DFT results

Ba2 Cr1 O6 Tc1 (Fm-3m, cubic)
functional: r²SCAN+U
net magnetic moment: 0.1 μB per atom

Cl6 Mn1 Rb2 (Fm-3m, cubic)
functional: r2SCAN
magnetisation μ0M in r2SCAN: 0.00 T

K2 Li1 O4 V1 (C2/m, monoclinic)
functional: r2SCAN
density: 2.77 g/cm³
energy above competing phases: -28 meV/atom
cohesive energy: 4.86 eV/atom

ClO2 (chlorine dioxide) (P-1, triclinic)
functional: r²SCAN+D4
density: 2.20 g/cm³